{"formula": "electron-induced dipolar dissociation of gaseous TaO2Br into Br⁻ and TaO2⁺", "xc": "CCSD(T)//ωB97X-D3(BJ)", "remark": "not checked against measurements", "0 K thermochemical threshold energy [eV]": 9.20}
{"formula": "an O vacancy in amorphous Ga-Zn oxide (Ga:Zn = 2:1)", "case": "168-atom sample no. 5, Fermi level at the conduction band minimum, against ½O2", "xc": "DFT-HSE06", "remark": "a learned potential made the glass; not checked against measurements", "formation energy at the most stable site in charge state +2 [eV]": 3.43}
{"formula": "oxygen vacancy with incorporated hydrogen near the interface of amorphous SiO2 on amorphous InGaZnO4, model 2", "case": "0.5 angstroms inside the InGaZnO4 (amorphous) from interface 2", "xc": "HISS", "remark": "one site in one model; the defect moves or rebonds away from this site; a lower structure may be missing; not checked against measurements", "H binding energy with E_F at the conduction band edge of a-InGaZnO4 (free-atom reference, positive = bound) [eV]": 2.72}
{"formula": "the gas-phase dissociative electron attachment e⁻ + SiH(NHtBu) → Si(NHtBu)⁻ + H", "xc": "B2GP-PLYP-D3(BJ)//ωB97X-D3(BJ)", "remark": "not checked against measurements; a ground state's spin is unsure", "0 K thermochemical threshold energy [eV]": 3.13}
{"formula": "low-density amorphous InGaZnO4 (4.75 g/cm³)", "case": "In atom (neighbours O at 2.09, 2.11, 2.12 and 2.22 Å; nearest metal Ga at 3.08 Å; 1.76 Å from the defect) at an O vacancy (charge +1; the missing O was bonded to 1 In and 2 Ga; nearest metals In at 1.8 Å, Ga at 1.8 Å, Ga at 2.8 Å, Ga at 3.2 Å and Zn at 3.6 Å)", "xc": "DFT-r2SCAN", "remark": "a learned potential made the glass; this form is never the stable one in HSE06", "site-projected s spin magnetisation (PAW sphere) [electrons]": 0.045, "on-site p spin magnetisation within the PAW radius [electrons]": 0.039, "d spin density integrated over the atom's PAW sphere [electrons]": 0.012}
{"formula": "ScAl7N8", "sg": "Cm", "case": "W on Sc's site, an ordered alloy, with the pure elements as reservoirs", "xc": "rev-vdW-DF2 with HSE06 band edges", "remark": "not checked against measurements", "E_form (E_F at midgap) [eV]": 4.95, "ground-state defect charge for E_F − E_V = E_g/2 [e]": 2}
{"formula": "I⁻ production by DEA to gas-phase MoI3 with MoI2 as the neutral fragment", "xc": "B2GP-PLYP-D3(BJ)//ωB97X-D3(BJ)", "remark": "not checked against measurements", "0 K thermochemical threshold energy [eV]": -0.12}
{"formula": "hydroxylated monoclinic HfO2(-111) surface (2.3 terminal OH/nm², 2.3 bridging OH/nm²)", "case": "C atom (in C13H17HfO; bonded to H, 2 C and Hf; one of 8 alike) of the adsorbed product of the step O-H* + Hf(MeCp)2Me(OMe) → O-Hf(MeCp)2(OMe)* + CH4, adsorbed at a surface density of 0.76 × 10¹⁴ per cm²", "xc": "r²SCAN+rVV10", "remark": "the product may have lower forms", "carbon–hydrogen bond length [Å]": 1.08, "d_min(C–C) [Å]": 1.41, "maximum C–C bond length [Å]": 1.42, "carbon–hafnium bond length [Å]": 2.57, "height above the topmost non-hydrogen atom of the adsorbate-free surface [Å]": 3.5}
{"formula": "Al3Sc", "sg": "Pm-3m", "case": "free-standing 1.16 nm diameter [110] nanowire, 36 atoms per repeat, as Al27Sc9", "xc": "RPBE on rescaled r²SCAN geometries", "density of states at the Fermi level [states/(eV atom)]": 0.698}
{"formula": "interstitial H in a stack of monoclinic HfO2(010) between TiN(001) electrodes with 3.7 more O per nm²", "case": "2.7 Å inside the electrode from interface 1, 9.4×10¹³ per cm²", "xc": "LAK", "remark": "one site in one model; not checked against measurements", "E^f at E_F of the metal electrode, vs. H2 molecules [eV]": 2.45}
{"formula": "GaAs (F-43m) with Se on 3.7% of the As sites (8.1×10²⁰ cm⁻³)", "case": "periodic array of neutral dopants, at the undoped r2SCAN lattice, no spin-orbit coupling", "xc": "LAK on r²SCAN geometries", "remark": "the same calculation in HSE06 missed its lab check; the sampled k-points may miss some valleys", "absorption-edge blueshift for the pristine host with as many added electrons and a uniform compensating background [eV]": 0.651, "optical effective mass of the undoped host with the same number of electrons added in a jellium background [m₀]": 0.217, "unscreened ω_p of the jellium-compensated pristine host at equal electron concentration [eV]": 2.27}
{"formula": "polar orthorhombic (Pca21) ZrO2 with Nb on 6.25% of the cation sites and N on 3.12% of the anion sites", "case": "stress-free, one quasi-random Zr30Nb2O62N2 cell", "xc": "DFT-r2SCAN", "ε_r^S (static, mean)": 27.3, "static relative permittivity ε_r along the long axis a at constant strain": 22.0, "ε_22(0), electronic plus ionic, at fixed strain": 29.5, "ε_c at fixed strain (static, polar axis)": 30.5}
{"formula": "the gas-phase ligand exchange ZrCl4 + SiH2Cl2 → ZrHCl3 + SiHCl3", "xc": "CCSD(T)//ωB97X-D3(BJ)", "remark": "not checked against measurements", "enthalpy change of the reaction at 298 K [kJ/mol]": 109.6}
{"formula": "amorphous SiO2 surface with OH at an areal density of 4.1 nm⁻²", "case": "Hf atom (in HfI2; bonded to 2 I, and to 2 O of the surface) of the adsorbed product of the step O-H* + O-HfI3* → (O)2HfI2* + HI (earlier: HfI4 binds at O-H and loses I as HI), adsorbed at a surface density of 0.69 × 10¹⁴ per cm²", "xc": "r²SCAN ΔSCF on r²SCAN+rVV10 geometries", "remark": "its lab check passed, but had no case like this; one small patch, and a learned potential made the glass; the surface is metastable, as it has a lower form; its calibration, in a metal, may not carry over; the product may have lower forms; less sure for a transition metal in a compound", "Hf 4f7/2 BE (vs. E_vac of the adsorbate-free surface, one-point calibration to experiment) [eV]": 22.90}
{"formula": "H2 adsorption on isolated single-layer h-BN without a substrate", "case": "molecular adsorption, coverage 0.74 nm⁻²", "xc": "r²SCAN+rVV10", "shortest nonbonded distance from H of the adsorbed species to B of the substrate surface [Å]": 3.12, "largest H-H bond length change upon adsorption [Å]": 0.002}
{"formula": "pristine W(110)", "case": "ordered monolayer of the carboxylic acid C13H10O2 (R-COOH → RCOO* + ½ H2, R = biphenyl-4-yl)", "xc": "optB88-vdW on rev-vdW-DF2 geometries", "remark": "not checked against measurements; a small difference, which magnifies errors", "reaction energy ΔE_r per molecule inserted into the monolayer (from 4.04 to 4.72 molecules/nm², negative if downhill) [eV]": -3.6}
{"formula": "gas-phase reaction ZrCl3Br → ZrCl2Br + Cl", "xc": "a collision-limit estimate on r²SCAN-D4//PBE0-D3(BJ)", "remark": "not checked against measurements", "upper-bound log10 k(p→∞) at 200 °C, with k in s⁻¹": -35.8, "upper-bound log10 k(p→∞) at 300 °C, with k in s⁻¹": -26.6, "upper-bound log10 k(p→∞) at 400 °C, with k in s⁻¹": -20.1}
{"formula": "zincblende Ge0.5Si0.5", "case": "substitutional palladium on the silicon site", "xc": "DFT-r2SCAN", "net atomic charge of Pd from Bader analysis, defect charge state 0 [e]": -0.47, "net atomic charge of Pd from Bader analysis, defect charge state -1 [e]": -0.55}
{"formula": "oxidation by aqueous H2SO5 of the Si–Si bond in silicon modeled as a Si(SiH3)F2–SiH3 cluster", "case": "nonconcerted oxidation, 3 additional explicit H₂O, 1 M preformed etchant complex", "xc": "ωB97M-V/SMD//B3LYP-D4", "remark": "this method missed its lab check", "ΔG(INT) vs. separated reactants (adduct, 25 °C) [kJ/mol]": 62.0, "ΔG‡ of TS2 for Si–O formation with Si–Si cleavage, O–O cleavage and H transfer at 25 °C, measured from the separated reactants [kJ/mol]": 76.3, "ΔG_PC relative to isolated reactants (T = 25 °C) [kJ/mol]": -530.7}
{"formula": "decomposition of chemisorbed or physisorbed CH3CH(CH3)NC(CH3)NC(CH3)CH3 to surface-bound CH3CH(CH3)NC(CH3)NC(CH2)CH3 and H on Co/Si-terminated CoSi(100)", "xc": "rev-vdW-DF2", "remark": "this method missed its lab check", "activation energy from the adsorbed reactant [eV]": 0.28, "E_TS relative to the gas-phase reactant [eV]": -2.43}
{"formula": "amorphous In-Ga oxide (In:Ga = 1:1)", "case": "In atom (bonded to 5 O and 1 H; to 6 O without the defect; 2.08 Å from the defect) at an O vacancy holding one H (charge -1; as H on metal; the missing O was bonded to 1 In and 2 Ga; nearest metals Ga at 1.9 Å, Ga at 2.1 Å, In at 2.2 Å, In at 3.5 Å and Ga at 3.7 Å)", "xc": "LAK on r²SCAN geometries", "remark": "such values missed their lab check, which had only other elements; a learned potential made the glass; metals trap two of the electrons, and in HSE06 such forms are almost never as stable as charge +1", "quadrupole coupling constant C_Q of ¹¹⁵In [MHz]": 292}
{"formula": "reaction Ir(EtCp)(cod)* → Ir(cod)* + (EtCp)* on Ir(111) precovered with 0.6 (EtCp) per nm²", "case": "1.61 nm² cell, cod: 1,5-cyclooctadiene", "xc": "harmonic transition-state theory on optB88-vdW//rev-vdW-DF2", "remark": "the same calculation in rev-vdW-DF2 missed its lab check on clean surfaces' barriers; a lower path, on which other bonds change too, may exist; any barrier to entering the layer is left out; the saddle is mainly another motion than the bond's breaking; may be too fast, as any rise to the separated fragments isn't counted", "log10 of the reactive sticking probability at 300 °C, assuming no blocking by the layer": -1.7}
{"formula": "MnP-type NiSi", "sg": "Pnma", "case": "C on Si's site", "xc": "RPBE", "remark": "not checked against measurements", "relaxation volume [Å³]": -5.4, "formation energy sensitivity to equibiaxial tensile strain in the (001) plane, ∂E_form/∂ε [meV/%]": 99, "slope of defect formation energy vs. axial tensile strain, uniaxial stress in the [100] direction [meV/%]": 1}
{"formula": "O on N's site in a stack of orthorhombic Hf0.5Zr0.5O2 between TiN(111) electrodes", "case": "1.2 Å inside the electrode from interface 1, at a site bonded to 6 Ti, 6.3×10¹³ per cm²", "xc": "DFT-r2SCAN", "remark": "one site in one model; the oxide holds a little charge at the Fermi level; only its sign was checked against measurements", "ΔΦ_e, positive for increasing effective work function [eV]": 0.01}